Computed values

Formula; Space group; Case; Method; Result
AlHgSBr; Cm; on the lattice of HgAlSeBr; mTASK; calculated band gap 3.54 eV
SnSrSO6; P312; -; BEEF-vdW; calculated band gap 2.68 eV
CuPtLa2P2; P-6m2; -; PBEsol; "electronic density of states near the Fermi level (within about 0.2 eV) 0.828 states/eV per atom; VRH shear modulus G 49.87 GPa; Hill Young's modulus E_H 130.5 GPa; second-order elastic constant C11 199.1 GPa; second-order elastic constant C12 99.95 GPa; second-order elastic constant C13 74.77 GPa"
CuRh2W; Pmmm; -; PBEsol; formation enthalpy -0.14 eV/atom
BaMgAl3; I-4m2; +2% uniaxial strain along [100]; PBEsol+D3(BJ); calculated band gap 0.00 eV
Al2ZnCuAu2Sc2; P-4m2; -; HSE12; calculated band gap 0.00 eV
OsTi3; Immm; -; r2SCAN; lowest optical-branch frequency at the BZ center (negative for an imaginary mode) 152.9 1/cm
AlZn3Mg2; R-3m; -; PET-OMAD-S (machine-learned potential); V/N 16.5 Å^3/atom